formula & case & functional & remark & result \\
\hline
amorphous InGaZnO_x (In/Ga/Zn molar ratio 2/1/1) & O atom (bonded to 1 Ga and 2 Zn at 1.83 to 1.93 Å), defect-free, melt-quenched sample 3 & r2SCAN with semicore states & such values missed their lab check; a learned potential made the glass & nuclear quadrupole coupling constant C_Q of ¹⁷O 4.89 MHz \\
model 2 of the SiO$_{2}$/Si(001) interface & Si atom (bonded to 1 F at 1.61 Å and 3 Si at 2.31 to 2.42 Å; bonded to the added F; 1.5 Å into the Si from the interface) at an O vacancy with added 2 F (charge 0; 0.4 Å into the amorphous SiO2 from the interface) in a stack & r2SCAN ΔSCF on HSE06 geometries & atoms' shifts narrowly missed their lab check; one small model of the interface; the frozen core made Si's shifts 12% too large in test molecules & ΔBE (Si 2p, same atom, with defect minus without) -0.08 eV \\
host Zn-O bond close to the interface of an amorphous HfO$_{2}$ film on amorphous InGaZn$_{4}$O$_{7}$ & 0.2 Å into the amorphous HfO2 from interface 1, total charge 0, reaction: among the atoms of Zn-O + HF, a step that breaks Zn-O, Zn-O, Hf-O, Hf-F, Hf-O, Hf-O, Hf-F, Hf-O and O-H and forms Ga-O, Hf-O, Hf-O, Hf-O, Hf-F, Hf-F and O-H & HISS & one path at one site in one model; a more direct path may be much lower; not checked against measurements & energy at the top of the minimum-energy path relative to the unreacted neutral site and isolated HF 0.52 eV \\
methylated a-SiO$_{2}$ (SiOCH model) with 2.8 Si-CH$_{3}$ and 1.4 OH per nm² & bis(ethylcyclopentadienyl)ruthenium adsorbed on a full inhibitor layer of butanoic acid (bound by nPrCOOH + OH* → C4H7O2* + H2O; 0.7 per nm²), at a gas pressure of 10 Pa, in a 1.45 nm² simulation cell & transition-state theory on ωB97M-V//r2SCAN+rVV10 & not checked against measurements; one patch of a glass that a learned potential made; the slab may have a lower form; with estimated vibrations & log10 of the equilibrium fractional coverage by the intact molecule at 250 °C, ignoring reactions -7.7 \\